Computed values

With GGA-PBEsol, we obtain for Ga3AlSbP2N (Pmm2) a bulk modulus K of 83 GPa. Calculations on hcp Ir (P63/mmc) with MS2 (remark: doubtful) yield an average Fermi velocity of 5.295 10⁵ m/s. With PET-OMAD-S (machine-learned potential), we obtain for V₃SnN (Pm-3m, No. 221) an E_f of -0.7 eV/atom. With LAK, we obtain for Ga₄Al₂P₃As₃ (P-4m2, No. 115) a calculated lowest direct bandgap of 2.122 eV. Calculations on FrRbAg₂Te₂ (P-3m1, No. 164) (at 3 GPa) with HSE06 hybrid DFT yield a calculated lowest direct bandgap of 1.455 eV. With GGA-PBEsol, we obtain for PdAuAgIn (Pmmm, No. 47) a D(E) averaged from about 0.2 eV below to about 0.2 eV above EF of 0.412 states/eV per atom, an average Fermi velocity of 7.467 10⁵ m/s, a shear modulus (VRH average) of 33.52 GPa, a Hill-averaged Young's modulus of 93.18 GPa, a directionally averaged bare plasma frequency of 6.888 eV and a (ρλ)_avg over directions of 9.308 10⁻¹⁶ Ω m². Calculations on ordered Ga₀.₅Al₀.₅BN₂ (R3m, No. 160) (-1% (0001) biaxial strain) with BLYP yield a strain energy Es of 2.955 meV/atom and an avg. in-plane stress (+ = tension) of -5.245 GPa. Calculations on ordered Ga₀.₅Al₀.₅BSb₂ (Cm, No. 8) with HISS+SOC yield a calculated lowest direct bandgap of 0.994 eV.